{"formula": "GaAl4P4As", "sg": "Imm2", "xc": "PBEsol", "enthalpy of formation [eV/atom]": -0.51}
{"formula": "CuIn3", "sg": "P21/m", "xc": "PBEsol", "enthalpy of formation [eV/atom]": 0.03}
{"formula": "MgTaPt2", "sg": "P4/mmm", "xc": "r2SCAN", "enthalpy of formation [eV/atom]": -0.80}
{"formula": "MgZnTe2", "sg": "Pmn2_1", "xc": "vdW-DF3-opt1", "remark": "doubtful: it includes the strain energy of another functional's geometry", "enthalpy of formation [eV/atom]": -0.62}
{"formula": "Ba5Ga", "sg": "P4/mmm", "xc": "r2SCAN+SOC", "remark": "doubtful: it includes the strain energy of another functional's geometry", "enthalpy of formation [eV/atom]": -0.12}
{"formula": "HfPdCuGa", "sg": "F-43m", "xc": "HSE06", "remark": "doubtful: it includes the strain energy of another functional's geometry", "enthalpy of formation [eV/atom]": -0.61}
{"formula": "Tl3InTe2", "sg": "Cm", "xc": "LDA", "remark": "doubtful: it includes the strain energy of another functional's geometry", "enthalpy of formation [eV/atom]": -0.19}
{"formula": "Zr3TaSe8", "sg": "C2/m", "xc": "r2SCAN+D3(BJ)-ATM", "enthalpy of formation [eV/atom]": -1.39}
{"formula": "NaCuAgPS4", "sg": "I-4", "xc": "r2SCAN", "enthalpy of formation [eV/atom]": -0.58}
{"formula": "CdSnAsP", "sg": "I2_12_12_1", "xc": "r2SCAN", "enthalpy of formation [eV/atom]": -0.16}
{"formula": "Sc6Zr2O", "sg": "C2/m", "xc": "TM", "remark": "doubtful: it includes the strain energy of another functional's geometry", "enthalpy of formation [eV/atom]": -0.64}
{"formula": "Pd7CuP2", "sg": "I4/mmm", "xc": "BEEF-vdW", "remark": "doubtful: it includes the strain energy of another functional's geometry", "enthalpy of formation [eV/atom]": -0.31}
{"formula": "La2Zn6SiGe", "sg": "Amm2", "xc": "HSE06", "enthalpy of formation [eV/atom]": -0.52}
{"formula": "Mn2Co3CuNi2", "sg": "Fmmm", "xc": "PET-OMat-S (machine-learned potential)", "enthalpy of formation [eV/atom]": 0.03}
{"formula": "LiHg2GaTe4", "sg": "I-42m", "xc": "r2SCAN", "enthalpy of formation [eV/atom]": -0.47}
{"formula": "CoNi4Cu", "sg": "P4/mmm", "xc": "SevenNet-l3i5 (machine-learned potential)", "enthalpy of formation [eV/atom]": -0.01}
{"formula": "TaW3Mo2N6", "sg": "P3m1", "xc": "HSE06", "remark": "doubtful: it includes the strain energy of another functional's geometry", "enthalpy of formation [eV/atom]": -0.08}
{"formula": "Sc4Cu3AgO8", "sg": "R-3m", "xc": "MACE-MPA-0 (machine-learned potential)", "enthalpy of formation [eV/atom]": -2.47}
{"formula": "Ga4Al3P3Sb4", "sg": "R3m", "xc": "r2SCAN", "enthalpy of formation [eV/atom]": -0.31}
{"formula": "Sb2AsS2", "sg": "C2/m", "xc": "HSE06+D3(BJ)", "remark": "doubtful: it includes the strain energy of another functional's geometry", "enthalpy of formation [eV/atom]": -0.25}
{"formula": "BaLaAgS3", "sg": "P2_1/m", "xc": "PBEsol", "enthalpy of formation [eV/atom]": -1.71}
{"formula": "NiSnSb", "sg": "Pmn2_1", "xc": "r2SCAN", "enthalpy of formation [eV/atom]": -0.14}
{"formula": "Rb2Tl3AgO2S", "sg": "Pmm2", "xc": "r2SCAN", "enthalpy of formation [eV/atom]": -0.62}
{"formula": "Be4Hg2Zn2Te5Se3", "sg": "Cm", "xc": "r2SCAN", "enthalpy of formation [eV/atom]": -0.44}